Calculated properties

At the r²SCAN+rVV10 level, the reaction F(g) → F(surface) on F-covered AlN(10-10) at a coverage of 2.2 F atoms/nm², starting from the clean surface (0.93 nm² cell) (remark: not checked against measurements) shows a mean ΔE_rxn from zero up to this coverage of -4.94 eV.
According to r²SCAN+rVV10, the reaction O(g) → O(surface) on O-adsorbed Ru(0001) (θ = 1.3 O/nm², initially adsorbate-free surface) (0.76 nm² cell) (remark: this method missed its lab check) has a mean ΔE_rxn from zero up to this coverage of -6.10 eV.
At the r²SCAN+rVV10 level, the reaction Cl(g) → Cl(surface) on Cl-adsorbed Pt(110) (θ = 18.4 Cl/nm², initially adsorbate-free surface) (0.87 nm² cell) (remark: this method missed its lab check; a rebuilt layer, which a real surface needn't reach; its electronic state is in doubt; r2SCAN+rVV10's magnetism here may be an artefact) shows a mean ΔE_rxn from zero up to this coverage of -2.58 eV.
At the RPBE//r²SCAN+rVV10 level, the reaction OH(surface) + HF(g) → F(surface) + H2O(g) on OH-terminated a-Al2O3 (rearranged) after substitution of F for 3.6 OH per nm² (1.11 nm² cell) (remark: not checked against measurements; a rebuilt layer, which a real surface needn't reach; one patch of a glass that a learned potential made) shows a mean ΔE_rxn from zero up to this coverage of -0.44 eV and an average reaction energy from 1.8 per nm² to this coverage of -0.31 eV.
According to RPBE//r²SCAN+rVV10, the reaction F(g) → F(surface) on F-covered GaN(10-10) at a coverage of 2.0 F atoms/nm², starting from the clean surface (0.99 nm² cell) (remark: not checked against measurements) has a mean ΔE_rxn from zero up to this coverage of -3.52 eV.
At the RPBE//r²SCAN+rVV10 level, the reaction O(surface) + Cl2(g) → 2 Cl(surface) + 1/2 O2(g) on rutile TiO2 with 1.7 substitutions per nm² (2 Cl for one O) on its originally clean (110) facet (1.15 nm² cell) (remark: not checked against measurements; a rebuilt layer, which a real surface needn't reach; sensitive to the slab's thickness) shows a mean ΔE_rxn from zero up to this coverage of 0.06 eV.
According to RPBE//r²SCAN+rVV10, the reaction HF(g) → F(surface) + 1/2 H2(g) on F-adsorbed Al(111) (θ = 29.0 F/nm², initially adsorbate-free surface) (0.83 nm² cell) (remark: r2SCAN+rVV10 missed its lab check; a rebuilt layer, which a real surface needn't reach) has a mean ΔE_rxn from zero up to this coverage of -1.65 eV.
At the RPBE//r²SCAN+rVV10 level, the reaction F(g) → F(surface) on F-adsorbed diamond(100) (θ = 23.7 F/nm², clean starting surface: 2×1, symmetric dimers) (1.01 nm² cell) (remark: r2SCAN+rVV10 missed its lab check on metals; a rebuilt layer, which a real surface needn't reach; r2SCAN+rVV10's magnetism here may be an artefact) shows a mean ΔE_rxn from zero up to this coverage of -3.67 eV.
At the r²SCAN+rVV10 level, the reaction Cl(g) → Cl(surface) on Cl-covered InP(110) at a coverage of 12.2 Cl atoms/nm², starting from the clean surface (1.47 nm² cell) (remark: this method missed its lab check on metals; a rebuilt layer, which a real surface needn't reach) shows a mean ΔE_rxn from zero up to this coverage of -3.07 eV.
According to r²SCAN+rVV10, the reaction H2S(g) → S(surface) + H2(g) on S-adsorbed Mo(100) (θ = 10.1 S/nm², initially adsorbate-free surface) (0.79 nm² cell) (remark: this method missed its lab check; r2SCAN+rVV10's magnetism here may be an artefact) has a mean ΔE_rxn from zero up to this coverage of -2.93 eV.
At the rev-vdW-DF2//r²SCAN+rVV10 level, the reaction HCl(g) → HCl(surface, split or whole) on restructured amorphous SiO2 surface bearing OH groups following uptake of 0.7 HCl per nm² (1.45 nm² cell) (remark: not checked against measurements; one patch of a glass that a learned potential made) shows a mean ΔE_rxn from zero up to this coverage of -0.48 eV.
At the RPBE//r²SCAN+rVV10 level, the reaction 1/2 O2(g) → O(surface) on Si0.5Ge0.5(100)-(2×1) precovered with 1 ML H (one per dimer atom), after adsorptive uptake of 3.3 O/nm² (1.23 nm² cell) (remark: r2SCAN+rVV10 missed its lab check on metals; a rebuilt layer, which a real surface needn't reach; one random arrangement of the alloy) shows a mean ΔE_rxn from zero up to this coverage of -3.17 eV and an average reaction energy from 1.6 per nm² to this coverage of -3.30 eV.
At the r²SCAN+rVV10 level, the reaction O(surface) + H2S(g) → S(surface) + H2O(g) on surface obtained from bare monoclinic ZrO2(-111) by removing 1.5 O per nm² and filling the vacated sites with S (1.33 nm² cell) (remark: not checked against measurements) shows a mean ΔE_rxn from zero up to this coverage of -0.40 eV and an average reaction energy from 0.8 per nm² to this coverage of -0.32 eV.
According to rev-vdW-DF2//r²SCAN+rVV10, the reaction OH(surface) + 1/2 F2(g) → F(surface) + 1/2 O2(g) + 1/2 H2(g) on (010) surface of β-Ga2O3, hydroxylated with 5.8 terminal and 5.8 bridging OH groups per nm², following replacement of 0.7 of these groups per nm² with fluorine atoms (1.37 nm² cell) (remark: not checked against measurements) has a mean ΔE_rxn from zero up to this coverage of -0.67 eV.
According to r²SCAN+rVV10, the reaction N(surface) + 3 HF(g) → 3 F(surface) + NH3(g) on rearranged form of amorphous Si3N4 with F and NH, after replacing 5.2 N per nm² by 3 F each (1.16 nm² cell) (remark: not checked against measurements; a rebuilt layer, which a real surface needn't reach; its edge-sharing tetrahedra may be unusually reactive; one patch of a glass that a learned potential made) has a mean ΔE_rxn from zero up to this coverage of -3.55 eV and an average reaction energy from 3.4 per nm² to this coverage of -2.80 eV.
According to r²SCAN+rVV10, the reaction 1/2 Br2(g) → Br(surface) on germanium (100) surface, initially bare with p(2×2) buckled dimers, with 3.1 × 10¹⁴ Br atoms/cm² adsorbed (1.28 nm² cell) (remark: this method missed its lab check on metals) has a mean ΔE_rxn from zero up to this coverage of -2.01 eV and an average reaction energy from 1.6 per nm² to this coverage of -2.01 eV.